Calculated properties

Calculations on Rb2ReF6 [Fm-3m] with r2SCAN meta-GGA yield a cell volume per atom of 18.0 Å³ per atom.